| Compound | Space group | Case | Functional | Remark | Result |
|---|---|---|---|---|---|
| InSb | - | Fe$_\text{i}$ defect | r²SCAN+rVV10 with HSE06 band edges | a lower state may be missing; a further charge may be stable; this method missed its lab check | minimum stable charge q$_{min}$ 0.00 e |
| bare Mo(110) | - | band of the in-plane vibration of H bonded to three Mo (the lower in wavenumber of 2 such; one mode per cell) at the reacting site before the step F* + H* → HF (earlier: HF dissociates at a bond to H), 1.1 nm² cell | rev-vdW-DF2 | such values missed their lab check in r2SCAN+rVV10 | harmonic vibrational wavenumber ν̃ 760 cm^-1 |
| a-Si$_3$N$_4$ slab terminated by NH$_2$ (4.3 nm⁻²) and NH (4.3 nm⁻²) | - | Co(CO)3(NO) adsorbed, slab cell with a surface area of 1.16 nm² | transition-state theory on r²SCAN+rVV10 | not checked against measurements; one patch of a glass that a learned potential made; the reference surface relaxed to a lower form; the slab has a lower form | Arrhenius desorption activation energy of the intact molecule at 250 °C 0.43 eV; log10 of the attempt frequency for molecular desorption in s⁻¹ at 250 °C 16.8; decadic logarithm of the molecular desorption rate constant in s⁻¹ at 150 °C 11.7; decadic logarithm of the molecular desorption rate constant in s⁻¹ at 250 °C 12.7 |
| gas-phase reaction AlH2(NHMe) → AlH2 + NHMe | - | - | a collision-limit estimate on ωB97M-V//PBE0-D3(BJ) | not checked against measurements | log10 of the upper-bound first-order rate constant (s⁻¹) in the high-pressure limit at 200 °C -28.9; log10 of the upper-bound first-order rate constant (s⁻¹) in the high-pressure limit at 300 °C -20.6; log10 of the upper-bound first-order rate constant (s⁻¹) in the high-pressure limit at 400 °C -14.9 |
| gas-phase reaction SeMe(vinyl) → SeMe + vinyl | - | - | a collision-limit estimate on CCSD(T)//PBE0-D3(BJ) | not checked against measurements | log10 of the upper-bound first-order rate constant (s⁻¹) in the high-pressure limit at 200 °C -15.2; log10 of the upper-bound first-order rate constant (s⁻¹) in the high-pressure limit at 300 °C -9.3; log10 of the upper-bound first-order rate constant (s⁻¹) in the high-pressure limit at 400 °C -5.1 |
| α-AlF$_3$(01$\bar{1}$2) at the pentacoordinated surface site | - | reaction Al* + F* + C2H6(g) → Al(C2H5)* + HF(g) at a top Al atom (originally bonded to 5 F), A = 1.92 nm² per surface cell | rev-vdW-DF2//r²SCAN+rVV10 | not checked against measurements; a state may be metastable | ΔE of ligand uptake 2.52 eV |
| zinc-blende ZnSe | F-43m | interstitial F, with the pure elements as reservoirs | r²SCAN with HSE06 band edges | a lower state may be missing; not checked against measurements | ΔH$_f$ (E$_F$ = E$_{VBM}$ + E$_g$/2) -2.06 eV; defect charge state q (E$_F$ at midgap) -1 e |
| the aqueous cleavage of the Si-N bond of Si(OSiH3)(NH2)2-NHSiH3 (a cluster model of silicon oxynitride) by H3PO4 | - | 3 further explicit waters, etchant at 1 mol/L, associative path | ωB97M-V/C-PCM//B3LYP-D4 | this method missed its lab check | ΔG$_{RC}$ relative to isolated reactants (T = 25 °C) 13.7 kJ/mol; Gibbs energy of activation Δ‡G for TS1 measured from the isolated reactants (formation of the Si-O bond, 25 °C) 18.8 kJ/mol; relative Gibbs energy of intermediate 1 (adduct, 25 °C, separated reactants = 0) -19.9 kJ/mol; free energy of the hydrogen-transfer transition state TS2 with respect to the isolated reactants at 25 °C -9.8 kJ/mol; relative free energy at 25 °C of the adduct formed as the second intermediate, with the sum of the isolated reactants set to zero -45.7 kJ/mol; free energy of the Si–O bond-forming transition state TS3 relative to the isolated reactants at 25 °C -26.3 kJ/mol |